Q: What does r2SCAN meta-GGA give for the (10-10) surface of Zr6Al2P (space group P-62m) (13.0 Å film)?
A: The work function φ is 3.76 eV.